Ti2CoIrAs2 (P-4m2, #115) by optB88-vdW (remark: doubtful: it includes the strain energy of another functional's geometry) -> mixing enthalpy with respect to F-43m TiIrAs and F-43m TiCoAs 21.49 meV per atom